We ran r2SCAN on Cu₂WO₆ (space group No. 136) and found that its crystallographic density D_x is 7.36 g/cm^3, its ΔE vs. competing phases is 109 meV/atom and its cohesive energy of the solid is 4.91 eV/atom.
When PO2 (space group P21/m) is calculated with HSE06, the calculated E_gap is 5.72 eV.
We ran r2SCAN on Cu₂Ru₂O₅ (space group No. 4) and found that its net magnetization is 0.00 Bohr magnetons per atom.
When Th₂CoC₂ (space group No. 139) is calculated with r²SCAN+rVV10, the net magnetization is 0.00 Bohr magnetons per atom.
We ran r2SCAN on RbK₂LiGe₃Si (space group No. 19) and found that its net magnetization is 0.00 Bohr magnetons per atom.
When AgCu2Se2 (space group Pmma) is calculated with r²SCAN+rVV10, the average volume per atom is 18.6 Å³ per atom.
When Nb₂MoO₆ (space group No. 193) is calculated with r2SCAN, the ΔH_f is -2.33 eV/atom.
When Na2Fe2Ru2O9 (space group P-3c1) is calculated with r2SCAN, the ΔH_f is -1.40 eV/atom.
We ran r2SCAN on Sr₄HfV₃O₁₂ (space group No. 229) and found that its ΔH_f is -3.16 eV/atom.
We ran r2SCAN on Ba₂CuTe₃ (space group No. 62) and found that its ΔH_f is -1.38 eV/atom.
We ran r2SCAN on Ge₃WN₄ (space group No. 156) and found that its average volume per atom is 13.2 Å³ per atom.
When Li3Mn4CuP4 (space group P4/nmm) is calculated with r2SCAN, the maximum local magnetic moment is 3.80 Bohr magnetons, the saturation magnetic polarisation J_s is 0.00 T and the E(lowest non-FM order) − E(FM) is -508 meV per magnetic atom.
When Hf2Se5 (space group C2/m) is calculated with r²SCAN+rVV10, the net magnetization is 0.00 Bohr magnetons per atom.
We ran HSE06 on WSiO4 (space group C2/m) and found that its calculated E_gap is 1.11 eV.
When Li8Mn3Si4O15 (space group Cm) is calculated with r²SCAN+U, the ΔH_f is -2.61 eV/atom.
When Be3CrN4 (space group Pmn21) is calculated with r2SCAN, the net magnetization is 0.00 Bohr magnetons per atom.
When Ni₂CrOsO₆ (space group No. 148) is calculated with r²SCAN+U, the crystallographic density D_x is 7.37 g/cm^3 and the ΔE vs. competing phases is 77 meV/atom.
When HgBeSe₂ (space group No. 15) is calculated with r²SCAN+rVV10, the average volume per atom is 23.4 Å³ per atom.
We ran r2SCAN on TiCrSi₂ (space group No. 71) and found that its maximum local magnetic moment is 1.67 Bohr magnetons, its saturation magnetic polarisation J_s is 0.00 T, its abs(P(E_F)) is 0.00 % and its E(lowest non-FM order) − E(FM) is -63 meV per magnetic atom.
We ran r2SCAN on the (110) surface plane of Be₂SiO₄ (space group No. 82) and found that its ionization potential is 8.11 eV.
We ran r2SCAN on V₃CN₂ (space group No. 194) and found that its ΔH_f is -1.05 eV/atom.
We ran r2SCAN on MnZrGeN₃ (space group No. 5) and found that its net magnetization is 0.00 Bohr magnetons per atom.
We ran r2SCAN on Co₃Ge (space group No. 123) and found that its K_0 is 191 GPa.
When Hf₂B (space group No. 31) is calculated with r2SCAN, the average volume per atom is 16.1 Å³ per atom.
In the lab, AlSb (F-43m) shows a cohesive energy of 3.52 eV per atom. We ran diffusion Monte Carlo on cohesion (with LDA's fixed nodes) on AlSb and found that its diffusion Monte Carlo cohesive energy is 3.36 eV/atom.
When Y₂ThFeC₃ (space group No. 123) is calculated with r2SCAN, the ΔH_f is -0.28 eV/atom.
We ran r2SCAN on Mn3Al9Si (space group P63/mmc) and found that its net magnetization is 0.41 Bohr magnetons per atom.
When La₂Ni₂Se₅ (space group No. 11) is calculated with r²SCAN+rVV10, the ΔH_f is -1.40 eV/atom.
When Y₃In₂ (space group No. 127) is calculated with r2SCAN, the average volume per atom is 29.0 Å³ per atom.
When La3AgO5 (space group I4132) is calculated with r2SCAN, the ΔH_f is -3.01 eV/atom.
We ran r2SCAN on LaLuMgAl (space group No. 216) and found that its ΔH_f is -0.26 eV/atom.
We ran r2SCAN on Ga₈Si (space group No. 14) and found that its crystallographic density D_x is 5.58 g/cm^3, its ΔE vs. competing phases is 39 meV/atom, its cohesive energy of the solid is 3.00 eV/atom and its N(E_F) is 0.17 per eV per atom.